DFT results

- Zr2Ti2Pd3PtSi4 [Fmm2, No. 42]: DFT-PBEsol bulk modulus K 159 GPa